Relaxed structures from a DFT study of interstitial H near the interface of amorphous Al2O3 on amorphous SiO2

They can include metastable forms and reference structures, such as a clean host or a free molecule. Learned potentials proposed many of the starting structures, and made any amorphous part.

A periodic cell (Al52HO148Si35, net moment 1 μB), relaxed in r2SCAN:
236
Lattice="11 0 0 0 11 0 0 0 24.3453" pbc="T T T"
Al 2.454 8.428 0.066
Al 5.359 0.958 0.175
Al 2.555 2.926 0.157
O 2.922 6.282 0.205
Si 7.184 7.384 0.206
O 4.275 8.597 0.312
O 1.129 1.942 0.412
Si 8.96 5.125 0.414
O 4.106 2.152 0.546
Al 6.056 4.789 0.576
O 2.554 10.226 0.68
Al 1.075 0.186 0.776
Al 10.58 2.786 0.859
O 7.706 4.323 1.138
O 9.444 1.564 1.157
O 6.143 6.519 1.169
Al 9.892 7.747 1.229
O 8.132 8.308 1.197
O 9.588 6.023 1.654
O 1.919 7.954 1.699
Al 4.08 9.778 1.743
O 5.178 0.169 1.777
O 2.682 3.751 1.778
Al 2.424 6.265 1.927
O 5.482 4.098 2.071
Al 4.203 2.958 2.204
O 10.968 3.549 2.408
Al 8.527 1.276 2.548
O 0.718 10.852 2.506
O 10.564 8.539 2.581
O 5.714 8.562 2.709
Al 7.403 9.117 2.74
O 7.524 10.846 2.775
Al 5.462 6.809 2.891
Al 1.337 9.168 2.878
Al 7.155 4.108 2.997
Al 10.35 5.14 3.015
O 1.231 5.545 3.016
O 7.116 2.272 3.133
Al 1.559 3.693 3.221
O 3.73 6.442 3.176
O 3.136 9.787 3.24
Al 5.945 0.866 3.287
O 4.456 2.007 3.658
O 8.783 4.366 3.699
Al 0.369 0.867 3.902
O 9.648 1.353 3.927
O 1.697 2.006 3.908
O 6.393 5.635 3.907
O 8.363 8.365 3.986
O 10.144 6.281 4.326
Al 10.209 8.011 4.298
O 2.832 4.081 4.441
O 0.995 8.539 4.51
O 5.558 10.81 4.687
Al 3.02 5.788 4.769
Al 3.885 10.232 4.76
Al 3.191 2.338 5.004
Al 9.104 5.203 5.344
Al 9.418 2.382 5.352
O 10.886 3.325 5.389
O 0.279 10.894 5.432
O 3.025 0.528 5.628
Al 6.208 5.985 5.739
O 6.08 7.82 5.728
Al 7.868 8.242 5.695
O 3.546 8.767 5.697
O 4.372 5.836 5.872
Al 1.855 8.321 5.988
O 8.372 3.63 6.057
O 8.001 6.423 6.056
O 1.928 6.571 6.11
O 9.818 8.4 6.116
O 7.978 10.053 6.059
Al 6.485 10.982 6.243
Al 9.707 10.404 6.377
Al 1.605 0.15 6.582
O 9.513 1.224 6.674
O 6.53 1.612 6.669
O 3.493 2.986 6.699
O 10.273 5.472 6.723
O 6.045 4.531 6.895
Al 4.801 8.331 6.886
Al 10.941 3.913 7.011
Al 7.078 3.143 7.123
O 5.629 9.865 7.247
Al 4.304 4.593 7.266
O 1.621 9.516 7.359
Al 9.688 6.867 7.621
O 1.245 1.443 7.707
O 1.487 4.228 7.704
Al 1.747 5.949 7.809
Al 2.486 2.822 8.248
O 10.039 10.478 8.17
Al 10.471 1.305 8.272
O 10.081 3.086 8.359
O 3.437 5.878 8.355
O 0.373 6.977 8.451
O 8.613 8.108 8.47
O 3.944 8.747 8.52
O 8.702 5.711 8.763
O 7.313 3.328 8.94
O 4.211 3.643 8.976
Al 2.385 9.371 8.997
Al 5.585 9.623 9.002
Al 8.755 9.718 9.067
Al 7.429 6.951 9.218
Al 8.944 4.063 9.309
O 7.229 10.483 9.279
O 4.946 0.149 9.704
Al 5.789 3.693 9.819
O 1.875 2.728 9.94
O 6.127 8.114 9.857
O 2.35 10.833 9.989
Al 3.642 5.353 10.135
O 10.783 1.005 10.157
O 1.647 5.463 10.209
Al 0.595 6.894 10.217
O 1.812 8.222 10.311
O 5.541 5.323 10.406
Al 6.556 0.685 10.482
Al 1.554 1.238 10.809
O 9.425 9.862 10.772
O 8.225 1.189 10.908
O 9.754 4.116 10.868
O 7.7 6.704 11.035
O 5.871 2.425 11.083
H 9.953 9.075 11.099
Al 3.952 10.804 11.118
Si 9.609 0.486 11.186
O 3.915 6.867 11.16
O 10.239 7.456 11.169
Al 1.44 3.959 11.272
Al 5.785 7.006 11.267
Si 2.84 7.981 11.636
O 3.249 4.152 11.678
O 3.591 9.322 11.93
O 5.744 10.918 11.922
O 3.04 0.991 12.065
Si 8.924 7.052 12.056
O 0.875 2.336 12.188
O 7.546 3.982 12.221
Si 9.132 4.269 12.356
Si 6.379 2.97 12.586
O 0.828 4.915 12.635
O 10.133 0.582 12.7
O 1.873 7.369 12.761
O 5.955 7.693 12.877
O 9.236 5.757 12.959
O 8.503 8.259 13.049
Si 10.732 1.988 13.32
O 5.252 3.87 13.317
Si 3.643 4.039 13.269
O 9.663 3.166 13.385
Si 6.039 0.243 13.482
O 6.811 1.688 13.48
Si 1.565 5.973 13.573
Si 3.192 1.119 13.7
Si 7.048 8.402 13.811
O 3.053 2.703 14.002
O 3.015 5.327 14.032
O 6.841 10.011 14.103
O 4.608 0.514 14.181
O 2.083 0.223 14.446
O 0.618 6.401 14.787
O 0.086 1.719 14.858
O 7.127 7.742 15.282
Si 1.027 0.637 15.606
Si 10.955 6.528 16.235
O 0.223 10.373 16.154
O 9.775 5.441 16.482
O 10.319 8.001 16.468
O 1.8 1.332 16.815
Si 6.886 7.855 16.872
O 5.401 7.305 17.207
O 1.13 6.298 17.305
Si 10.682 9.347 17.284
O 7.097 9.434 17.319
O 8.161 1.203 17.648
O 7.793 6.745 17.624
O 1.723 3.758 17.672
Si 8.835 5.531 17.811
O 3.215 8.34 17.912
O 8.185 4.029 18.012
Si 1.873 2.232 18.135
O 9.449 9.99 18.082
Si 7.966 10.599 18.105
Si 1.869 5.25 18.266
O 3.426 5.702 18.256
Si 4.229 7.123 18.274
O 0.731 9.002 18.446
Si 8.019 2.531 18.646
O 3.311 1.995 18.844
O 9.764 6.067 19.032
Si 2.223 8.997 19
O 0.754 1.743 19.224
O 6.54 2.29 19.297
O 2.649 10.509 19.278
O 7.283 10.755 19.575
O 1.135 5.228 19.721
O 4.746 7.262 19.82
Si 3.345 0.793 19.936
O 9.074 2.442 19.897
Si 6.357 0.942 20.204
O 4.843 0.429 20.277
Si 10.701 5.738 20.315
O 2.361 8.093 20.338
Si 0.811 1.407 20.829
Si 3.704 7.517 21.049
O 9.761 4.708 21.125
O 2.399 1.243 21.197
O 10.995 0.101 21.287
Si 9.594 3.139 21.282
O 0.035 6.851 21.4
O 0.086 2.6 21.636
O 6.701 1.276 21.712
O 3.431 6.196 21.923
O 4.355 8.649 21.997
O 9.977 8.985 22.199
O 8.564 2.85 22.49
Si 0.079 7.873 22.639
Si 10.191 10.527 22.592
O 8.769 0.248 22.833
Si 7.758 1.5 22.897
O 1.594 8.354 22.936
O 2.561 4.038 23.221
Si 3.487 5.346 23.298
Si 5.112 9.109 23.318
O 6.525 8.308 23.441
O 5.197 10.678 23.398
O 5.024 4.895 23.587
O 8.076 6.197 23.863
O 0.001 10.544 23.971
O 10.569 7.333 24.074
O 6.884 1.715 24.234
O 10.088 4.16 24.23

A periodic cell (Al52HO148Si35, charge -1), relaxed in r2SCAN:
236
Lattice="11 0 0 0 11 0 0 0 24.3453" pbc="T T T"
Al 2.385 8.447 0.043
Al 5.352 0.994 0.135
Al 2.484 2.903 0.135
O 2.879 6.342 0.202
O 1.024 1.951 0.35
Si 7.112 7.418 0.286
Si 8.878 5.149 0.41
O 4.191 8.711 0.364
O 4.055 2.139 0.486
Al 5.975 4.815 0.583
O 2.397 10.313 0.59
Al 0.879 0.215 0.758
Al 10.491 2.793 0.851
O 7.628 4.342 1.122
O 9.421 1.514 1.184
O 6.036 6.537 1.185
Al 9.828 7.765 1.251
O 8.071 8.295 1.297
O 9.539 6.034 1.631
Al 3.842 10.011 1.633
O 5.143 0.197 1.741
O 1.847 8.017 1.676
O 2.63 3.676 1.757
Al 2.371 6.339 1.933
O 5.421 4.067 2.049
Al 4.156 2.915 2.172
O 10.902 3.52 2.4
O 0.617 10.858 2.497
Al 8.508 1.238 2.594
O 10.488 8.54 2.617
O 7.492 10.809 2.816
O 1.163 5.525 2.886
Al 5.408 6.776 2.937
Al 7.413 9.062 2.941
Al 1.246 9.185 2.882
Al 7.112 4.09 2.992
Al 10.308 5.137 2.972
O 5.781 8.462 2.959
O 7.082 2.252 3.099
Al 1.508 3.679 3.178
O 3.657 6.445 3.194
O 3.067 9.879 3.191
Al 5.926 0.848 3.283
O 4.414 1.99 3.639
O 8.744 4.379 3.65
Al 0.335 0.863 3.931
O 1.67 1.985 3.858
O 6.324 5.571 3.9
O 9.611 1.335 3.979
O 8.366 8.333 4.194
O 10.179 6.237 4.316
O 2.722 4.081 4.432
Al 10.184 7.973 4.353
O 1.017 8.493 4.475
Al 3.854 10.271 4.716
O 5.54 10.829 4.704
Al 3 5.763 4.808
Al 3.14 2.343 4.989
Al 9.114 5.149 5.314
O 10.904 3.24 5.441
Al 9.438 2.301 5.457
O 0.283 10.88 5.452
O 2.994 0.543 5.609
Al 6.209 5.913 5.738
O 3.522 8.803 5.652
O 4.386 5.677 5.819
O 7.978 6.318 5.947
O 8.38 3.586 6.029
Al 7.864 8.187 6.014
Al 1.809 8.326 5.995
O 8.017 10.066 6.047
O 6.046 7.682 6.123
Al 6.538 0.006 6.243
O 1.973 6.584 6.163
O 10.029 8.37 6.155
Al 9.732 10.342 6.472
Al 1.603 0.157 6.606
O 6.568 1.637 6.68
O 3.503 2.96 6.677
O 10.279 5.443 6.699
O 9.534 1.172 6.782
Al 4.714 8.494 6.905
Al 10.98 3.906 7.036
O 6.092 4.558 6.989
Al 7.128 3.159 7.166
Al 4.335 4.533 7.267
O 5.646 9.938 7.264
O 1.681 9.525 7.374
Al 9.772 6.897 7.543
O 1.266 1.448 7.732
O 1.54 4.234 7.702
Al 1.821 5.947 7.895
O 8.328 8.094 7.865
O 10.112 10.394 8.233
Al 2.517 2.806 8.258
O 3.543 5.861 8.348
Al 10.493 1.279 8.364
O 10.112 3.109 8.388
O 0.411 6.986 8.465
O 3.993 8.747 8.542
O 8.83 5.801 8.812
O 7.386 3.375 8.963
O 4.26 3.585 8.956
Al 2.425 9.389 9.028
Al 5.733 9.583 9.014
Al 8.934 9.573 9.284
Al 9.012 4.117 9.363
Al 7.865 7.181 9.413
O 7.346 10.356 9.356
O 5.068 0.111 9.701
O 6.24 7.936 9.689
Al 5.832 3.649 9.827
H 9.116 8.094 9.911
O 1.928 2.748 9.951
O 2.428 10.877 9.97
Al 3.712 5.346 10.145
O 10.835 1.085 10.19
O 1.73 5.476 10.159
Al 0.638 6.902 10.249
O 1.879 8.218 10.32
O 5.576 5.26 10.426
Al 6.684 0.629 10.501
Al 1.58 1.258 10.819
O 8.277 1.291 10.909
O 9.807 4.171 10.93
O 9.544 9.954 10.887
O 5.895 2.396 11.095
O 4.004 6.88 11.115
Al 4.029 10.839 11.091
Si 9.637 0.487 11.213
O 7.782 6.65 11.162
Al 5.893 6.932 11.214
Al 1.488 3.98 11.274
O 10.419 7.193 11.39
Si 2.939 7.99 11.623
O 3.299 4.167 11.688
O 3.68 9.343 11.874
O 5.813 10.913 11.935
O 3.094 0.996 12.061
O 0.948 2.384 12.214
O 7.595 3.949 12.223
Si 9.038 7.039 12.181
Si 9.162 4.296 12.417
Si 6.426 2.947 12.582
O 0.914 4.963 12.628
O 10.149 0.688 12.739
O 2.044 7.396 12.811
O 5.998 7.739 12.794
O 9.2 5.734 13.128
O 8.562 8.245 13.148
Si 10.788 2.046 13.336
O 5.305 3.857 13.322
Si 3.7 4.03 13.276
Si 6.088 0.236 13.494
O 6.848 1.683 13.511
O 9.738 3.232 13.458
Si 1.66 6 13.573
Si 3.242 1.111 13.692
Si 7.067 8.4 13.789
O 3.113 2.692 14.013
O 3.084 5.31 14.062
O 6.873 10.004 14.131
O 4.648 0.494 14.185
O 2.128 0.214 14.438
O 0.704 6.424 14.789
O 0.174 1.775 14.878
O 7.03 7.718 15.263
Si 1.076 0.65 15.587
O 0.248 10.4 16.147
Si 10.991 6.541 16.207
O 10.345 8.012 16.436
O 9.811 5.452 16.456
O 1.868 1.312 16.811
Si 6.863 7.845 16.851
Si 10.689 9.363 17.249
O 1.134 6.309 17.32
O 5.4 7.283 17.263
O 7.08 9.425 17.305
O 8.152 1.2 17.595
O 7.805 6.745 17.579
O 1.711 3.757 17.666
Si 8.852 5.54 17.767
O 3.201 8.322 17.922
O 8.205 4.032 17.966
O 9.441 9.992 18.038
Si 1.883 2.229 18.116
Si 7.958 10.598 18.064
Si 1.855 5.245 18.271
O 3.415 5.69 18.299
Si 4.214 7.113 18.308
O 0.714 9.015 18.435
Si 8.016 2.531 18.585
O 3.309 2.022 18.861
O 9.756 6.082 19.008
Si 2.205 9.003 18.988
O 0.756 1.718 19.19
O 6.527 2.3 19.224
O 2.645 10.516 19.242
O 7.287 10.778 19.543
O 1.108 5.214 19.721
O 9.06 2.424 19.847
Si 3.337 0.791 19.918
O 4.71 7.276 19.86
Si 6.342 0.963 20.145
O 4.84 0.413 20.226
Si 10.671 5.731 20.299
O 2.326 8.125 20.347
Si 0.801 1.403 20.798
O 9.703 4.699 21.077
Si 3.65 7.527 21.073
O 2.384 1.216 21.184
Si 9.587 3.126 21.227
O 10.949 0.127 21.272
O 0.002 6.808 21.421
O 0.097 2.631 21.568
O 6.644 1.35 21.652
O 3.348 6.195 21.919
O 4.298 8.627 22.062
O 9.937 8.973 22.097
O 8.591 2.805 22.45
Si 10.107 10.509 22.532
Si 0.017 7.877 22.622
O 8.663 0.196 22.736
Si 7.719 1.497 22.832
O 1.531 8.365 22.914
O 2.478 4.068 23.244
Si 3.416 5.366 23.307
Si 5.058 9.15 23.359
O 5.138 10.722 23.359
O 6.47 8.368 23.529
O 4.952 4.911 23.584
O 7.991 6.245 23.89
O 10.854 10.517 23.944
O 10.483 7.404 24.068
O 6.876 1.73 24.182
O 9.988 4.165 24.221

A periodic cell (Al52HO148Si35, charge -1), relaxed in r2SCAN:
236
Lattice="11 0 0 0 11 0 0 0 24.3453" pbc="T T T"
Al 5.332 0.966 0.144
Al 2.369 8.379 0.066
Al 2.474 2.878 0.172
O 2.845 6.299 0.215
Si 7.107 7.382 0.262
O 1.026 1.908 0.384
Si 8.873 5.111 0.42
O 4.179 8.652 0.36
O 4.051 2.127 0.526
Al 5.961 4.782 0.591
O 2.395 10.25 0.625
Al 0.892 0.168 0.786
Al 10.49 2.761 0.86
O 7.616 4.316 1.138
O 9.399 1.499 1.182
O 6.035 6.51 1.175
Al 9.831 7.726 1.257
O 8.069 8.27 1.268
O 9.54 5.994 1.643
O 5.127 0.154 1.748
O 1.834 7.954 1.706
Al 3.851 9.938 1.655
O 2.599 3.657 1.8
Al 2.349 6.268 1.956
O 5.402 4.067 2.077
Al 4.136 2.912 2.212
O 10.893 3.503 2.402
O 0.617 10.808 2.525
Al 8.485 1.238 2.59
O 10.495 8.494 2.63
O 7.475 10.805 2.8
Al 5.388 6.747 2.92
O 5.753 8.445 2.921
Al 1.246 9.13 2.916
Al 7.379 9.062 2.855
Al 7.102 4.084 3.01
Al 10.288 5.102 3.013
O 1.158 5.492 2.979
O 7.056 2.24 3.107
Al 1.472 3.634 3.246
O 3.648 6.396 3.194
O 3.06 9.802 3.214
Al 5.899 0.828 3.287
O 4.389 1.948 3.653
O 8.729 4.351 3.683
Al 0.304 0.803 3.949
O 1.62 1.944 3.934
O 6.34 5.59 3.901
O 9.6 1.338 3.97
O 8.351 8.359 4.109
O 10.134 6.24 4.327
Al 10.169 7.965 4.373
O 2.728 4.016 4.467
O 0.97 8.482 4.547
Al 3.844 10.205 4.739
O 5.522 10.78 4.691
Al 2.97 5.713 4.817
Al 3.135 2.279 5.031
Al 9.406 2.381 5.398
O 10.832 3.402 5.362
Al 9.118 5.172 5.371
O 0.222 10.832 5.471
O 2.961 0.463 5.623
Al 6.193 5.906 5.747
O 3.533 8.727 5.67
O 4.391 5.644 5.777
Al 7.866 8.175 5.835
O 8.351 3.628 6.049
O 7.954 6.351 5.969
Al 1.841 8.251 6.027
O 7.951 10.011 6.124
O 1.965 6.52 6.194
O 6.072 7.69 6.189
O 9.815 8.323 6.209
Al 6.477 10.99 6.244
Al 9.665 10.405 6.473
Al 1.563 0.081 6.629
O 6.549 1.635 6.594
O 9.491 1.235 6.718
O 3.553 2.882 6.713
O 10.27 5.509 6.753
Al 0.009 3.973 6.999
O 6.084 4.556 6.991
Al 4.694 8.448 6.967
Al 7.096 3.14 7.146
Al 4.328 4.515 7.253
O 5.558 9.954 7.262
O 1.642 9.443 7.391
O 1.601 4.192 7.629
O 1.227 1.45 7.654
Al 9.861 6.909 7.73
Al 1.881 5.891 8.012
O 10.11 10.496 8.203
Al 10.478 1.355 8.316
Al 2.497 2.732 8.264
O 10.123 3.169 8.33
O 3.657 5.931 8.274
O 0.464 6.902 8.588
O 8.776 8.142 8.563
O 3.967 8.749 8.581
O 8.681 5.712 8.765
O 7.348 3.314 8.935
O 4.261 3.659 8.991
Al 5.687 9.638 9.014
Al 2.385 9.335 9.074
Al 8.968 4.056 9.342
Al 8.953 9.737 9.297
O 7.316 10.368 9.318
Al 7.712 7.025 9.404
O 6.183 7.932 9.608
O 5.097 0.231 9.654
Al 5.846 3.675 9.836
O 1.885 5.369 9.919
O 2.483 10.89 9.853
O 1.937 2.619 9.952
O 10.746 1.204 10.112
Al 3.799 5.356 10.069
O 5.667 5.328 10.385
Al 0.712 6.724 10.441
O 1.893 8.145 10.404
Al 6.686 0.687 10.465
O 8.259 1.391 10.723
Al 1.476 1.096 10.915
O 9.726 4.234 10.913
O 9.461 10.041 10.912
Al 4.003 10.94 10.988
O 5.916 2.501 11.149
O 7.756 6.828 11.144
O 10.273 7.414 11.107
Si 9.606 0.613 11.171
Al 1.59 3.946 11.156
O 4.001 6.846 11.17
Al 5.855 7.015 11.234
Si 3.011 8.056 11.648
O 3.327 4.163 11.664
O 3.847 9.372 11.688
H 0.943 10.955 11.913
O 5.9 10.968 11.909
O 3.207 1.087 12.041
O 0.995 5.505 12.117
Si 9.045 7.222 12.105
O 0.939 2.599 12.235
O 7.612 4.049 12.377
Si 9.174 4.432 12.431
Si 6.423 3.035 12.639
O 9.864 1.03 12.709
O 6 7.812 12.804
O 9.275 5.919 13.022
O 2.218 7.631 12.988
O 8.566 8.377 13.122
Si 10.768 2.21 13.319
Si 3.674 4.022 13.259
O 5.285 3.952 13.355
Si 6.116 0.292 13.473
O 6.842 1.758 13.543
O 9.905 3.542 13.54
Si 1.659 6.171 13.454
Si 3.278 1.115 13.668
Si 7.077 8.481 13.79
O 3.137 2.693 14.031
O 2.917 5.268 13.98
O 4.678 0.496 14.175
O 6.889 10.069 14.155
O 2.177 0.228 14.441
O 0.59 6.384 14.631
O 0.17 1.776 14.82
O 7.052 7.747 15.241
Si 1.066 0.649 15.53
Si 10.964 6.516 16.101
O 0.242 10.376 16.062
O 9.787 5.44 16.405
O 10.347 7.993 16.365
O 1.783 1.291 16.814
Si 6.866 7.852 16.828
O 1.153 6.268 17.162
O 5.403 7.295 17.244
Si 10.697 9.347 17.175
O 7.081 9.426 17.291
O 7.799 6.739 17.547
O 8.161 1.198 17.576
O 1.692 3.741 17.651
Si 8.848 5.535 17.73
O 3.215 8.339 17.925
O 8.207 4.026 17.953
O 9.455 9.981 17.976
Si 7.975 10.594 18.033
Si 1.851 2.214 18.106
Si 1.851 5.252 18.186
O 3.411 5.693 18.218
Si 4.213 7.111 18.285
O 0.72 8.986 18.367
Si 8.021 2.524 18.57
O 3.293 1.995 18.82
O 9.756 6.088 18.964
Si 2.189 8.994 18.979
O 0.746 1.733 19.219
O 6.537 2.287 19.219
O 2.594 10.508 19.277
O 7.311 10.766 19.518
O 1.121 5.287 19.646
O 9.065 2.41 19.831
Si 3.331 0.787 19.9
O 4.683 7.226 19.851
Si 6.347 0.935 20.119
O 4.84 0.39 20.17
Si 10.678 5.747 20.252
O 2.305 8.102 20.333
Si 0.814 1.396 20.82
O 9.745 4.684 21.026
Si 3.624 7.493 21.062
O 2.409 1.249 21.18
Si 9.574 3.12 21.212
O 0.02 0.084 21.303
O 10.978 6.817 21.396
O 6.632 1.281 21.64
O 0.057 2.584 21.608
O 3.322 6.169 21.929
O 4.285 8.593 22.048
O 9.921 8.97 22.126
O 8.517 2.85 22.403
Si 0.001 7.858 22.622
Si 10.131 10.506 22.55
O 8.715 0.255 22.727
Si 7.705 1.506 22.81
O 1.518 8.329 22.93
O 2.462 4.03 23.267
Si 3.394 5.334 23.314
Si 5.035 9.112 23.352
O 5.107 10.685 23.375
O 6.455 8.335 23.514
O 4.931 4.885 23.597
O 7.991 6.203 23.887
O 10.85 10.485 23.978
O 10.471 7.362 24.067
O 6.85 1.713 24.16
O 9.975 4.122 24.222

A periodic cell (Al52HO148Si35, charge -1), relaxed in r2SCAN:
236
Lattice="11 0 0 0 11 0 0 0 24.3453" pbc="T T T"
Al 5.339 0.977 0.145
Al 2.38 8.392 0.064
Al 2.484 2.889 0.167
O 2.862 6.312 0.218
Si 7.113 7.39 0.26
O 1.035 1.921 0.379
Si 8.879 5.121 0.417
O 4.189 8.666 0.366
O 4.061 2.14 0.525
Al 5.973 4.792 0.595
O 2.401 10.266 0.617
Al 0.896 0.182 0.78
Al 10.499 2.773 0.855
O 7.625 4.322 1.138
O 9.411 1.508 1.177
O 6.048 6.519 1.182
Al 9.836 7.737 1.252
O 8.076 8.283 1.26
O 9.538 6.008 1.642
Al 3.852 9.957 1.649
O 5.131 0.168 1.749
O 1.85 7.971 1.708
O 2.613 3.672 1.793
Al 2.364 6.286 1.956
O 5.412 4.083 2.083
Al 4.147 2.925 2.209
O 10.901 3.51 2.402
O 0.621 10.826 2.519
Al 8.492 1.247 2.581
O 10.505 8.505 2.621
Al 7.386 9.073 2.845
O 7.482 10.815 2.793
Al 5.404 6.756 2.929
O 5.763 8.454 2.925
Al 1.252 9.15 2.91
Al 7.11 4.091 3.012
Al 10.297 5.114 3
O 1.161 5.505 2.956
O 7.065 2.25 3.102
Al 1.487 3.653 3.231
O 3.661 6.408 3.202
O 3.061 9.829 3.207
Al 5.907 0.842 3.282
O 4.399 1.967 3.654
O 8.74 4.361 3.678
Al 0.31 0.832 3.938
O 1.637 1.964 3.917
O 6.349 5.594 3.919
O 9.599 1.345 3.966
O 8.358 8.351 4.09
O 10.145 6.242 4.324
Al 10.179 7.967 4.357
O 2.736 4.04 4.46
O 0.975 8.494 4.539
Al 3.849 10.235 4.727
O 5.531 10.797 4.684
Al 3 5.727 4.824
Al 3.139 2.303 5.029
Al 9.403 2.372 5.406
O 10.847 3.361 5.38
Al 9.124 5.167 5.361
O 0.229 10.855 5.457
O 2.969 0.489 5.616
O 3.547 8.745 5.642
O 4.401 5.663 5.814
Al 6.207 5.907 5.766
Al 7.874 8.185 5.813
O 8.347 3.63 6.039
O 7.978 6.358 5.994
Al 1.856 8.272 6.014
O 7.962 10.018 6.097
Al 6.494 0.007 6.233
O 1.983 6.537 6.182
O 6.088 7.7 6.16
O 9.818 8.322 6.186
Al 9.675 10.413 6.453
Al 1.567 0.115 6.614
O 6.551 1.65 6.592
O 9.479 1.228 6.724
O 3.53 2.908 6.715
O 10.284 5.482 6.735
Al 4.717 8.473 6.926
Al 0.007 3.942 7.014
O 6.088 4.564 7.017
Al 7.106 3.147 7.16
O 5.58 9.966 7.246
Al 4.327 4.51 7.282
O 1.671 9.478 7.363
O 1.224 1.463 7.663
O 1.578 4.2 7.684
Al 9.829 6.902 7.657
Al 1.866 5.904 7.975
O 10.128 10.476 8.178
Al 10.479 1.338 8.329
Al 2.498 2.741 8.306
O 10.107 3.144 8.333
O 3.61 5.885 8.326
O 0.459 6.96 8.485
O 8.775 8.126 8.535
O 3.997 8.736 8.543
O 8.705 5.7 8.764
O 7.352 3.31 8.951
O 4.248 3.615 8.998
Al 2.439 9.395 9.025
Al 5.711 9.622 8.997
Al 8.955 9.724 9.257
O 7.332 10.373 9.286
Al 8.978 4.044 9.357
Al 7.737 7.011 9.411
O 6.21 7.923 9.61
O 5.108 0.181 9.668
Al 5.833 3.661 9.844
O 2.531 10.931 9.827
O 1.901 2.638 9.983
O 1.791 5.446 10.044
O 10.739 1.15 10.119
Al 3.746 5.343 10.13
Al 0.691 6.87 10.271
O 1.898 8.216 10.316
O 5.636 5.309 10.401
Al 6.688 0.662 10.474
O 8.268 1.325 10.778
Al 1.481 1.074 10.933
O 9.768 4.19 10.911
O 9.469 9.959 10.878
Al 4.02 10.918 11.021
O 5.918 2.458 11.132
O 7.777 6.794 11.146
O 3.998 6.877 11.137
Si 9.618 0.525 11.184
Al 1.526 3.913 11.243
Al 5.853 6.999 11.225
O 10.311 7.33 11.152
Si 2.961 8.046 11.613
O 3.322 4.171 11.668
O 3.774 9.371 11.755
H 0.99 10.841 11.848
O 5.881 10.938 11.917
O 3.224 1.088 12.049
Si 9.058 7.155 12.131
O 0.92 2.451 12.25
O 7.623 4.022 12.3
Si 9.198 4.369 12.424
O 0.935 5.14 12.42
Si 6.448 3.004 12.613
O 9.892 0.869 12.737
O 2.072 7.497 12.833
O 6.013 7.796 12.793
O 9.274 5.849 13.045
O 8.584 8.323 13.136
Si 10.743 2.099 13.335
O 5.317 3.921 13.333
Si 3.708 4.044 13.264
Si 6.125 0.279 13.476
O 6.877 1.732 13.519
O 9.831 3.402 13.524
Si 1.66 6.057 13.504
Si 3.291 1.138 13.674
Si 7.088 8.457 13.788
O 3.139 2.72 14.025
O 3.046 5.326 14.014
O 6.899 10.049 14.144
O 4.697 0.526 14.188
O 2.196 0.246 14.452
O 0.666 6.399 14.72
O 0.138 1.72 14.854
O 7.049 7.735 15.245
Si 1.086 0.633 15.553
O 0.304 10.34 16.096
Si 10.988 6.518 16.157
O 9.812 5.43 16.434
O 10.341 7.985 16.41
O 1.801 1.302 16.824
Si 6.877 7.847 16.834
O 1.152 6.287 17.249
Si 10.711 9.339 17.207
O 5.412 7.298 17.256
O 7.101 9.421 17.294
O 8.16 1.201 17.585
O 7.809 6.733 17.554
O 1.716 3.749 17.67
Si 8.857 5.53 17.747
O 3.221 8.342 17.937
O 8.208 4.025 17.967
O 9.47 10.002 17.987
Si 7.983 10.595 18.04
Si 1.867 2.219 18.118
Si 1.866 5.25 18.234
O 3.424 5.697 18.262
Si 4.226 7.118 18.3
O 0.716 8.976 18.412
Si 8.023 2.523 18.582
O 3.305 1.993 18.838
O 9.761 6.079 18.986
Si 2.195 8.99 18.996
O 0.757 1.739 19.227
O 6.539 2.285 19.232
O 2.597 10.505 19.294
O 7.313 10.763 19.524
O 1.127 5.254 19.691
O 9.069 2.41 19.843
Si 3.337 0.783 19.915
O 4.707 7.248 19.862
Si 6.351 0.931 20.129
O 4.844 0.384 20.187
Si 10.682 5.737 20.274
O 2.318 8.094 20.345
Si 0.819 1.399 20.827
O 9.74 4.684 21.053
Si 3.643 7.5 21.07
O 2.412 1.248 21.194
Si 9.578 3.118 21.224
O 0.019 0.088 21.305
O 10.986 6.815 21.407
O 0.064 2.587 21.618
O 6.638 1.28 21.65
O 3.346 6.175 21.933
O 4.287 8.607 22.057
O 9.928 8.97 22.128
O 8.527 2.844 22.418
Si 0.01 7.861 22.625
Si 10.134 10.506 22.552
O 8.715 0.247 22.736
Si 7.711 1.502 22.819
O 1.525 8.338 22.933
O 2.471 4.043 23.265
Si 3.408 5.343 23.317
Si 5.043 9.124 23.357
O 5.115 10.696 23.379
O 6.46 8.342 23.512
O 4.942 4.888 23.603
O 7.993 6.21 23.884
O 10.855 10.488 23.98
O 10.48 7.364 24.068
O 6.861 1.716 24.172
O 9.985 4.137 24.222
